compound & symmetry & theory & mean bond length between the La site and its 10 nearest neighbours [Å] \\
\hline
monoclinic ZrLaC$_4$ & C2/m, No. 12 & DFT (PBEsol) & 2.734 \\